First-principles data

* TiZnSn (space group Amm2): DFT (r2SCAN) spectral reflectance R(λ) at 450 nm 45 %, spectral reflectance R(λ) at 550 nm 52 %, spectral reflectance R(λ) at 633 nm 54 %, spectral reflectance R(λ) at 650 nm 53 %
* LaBr₂F (space group P6₃/mmc, no. 194): hybrid DFT (HSE06) calculated E_gap 4.9 eV
* Sr₂Rh₃PdBi₄ (space group P4̄m2, no. 115): r2SCAN+rVV10 average Bader volume of Sr 19.9 Å3, average Bader volume of Rh 23.6 Å3, average Bader volume of Pd 22.6 Å3, average Bader volume of Bi 27.0 Å3
* NaAmO₂ (space group I4₁/amd, no. 141): DFT (r2SCAN) spontaneous magnetization 1.18 T, degree of spin polarisation at the Fermi energy 100 %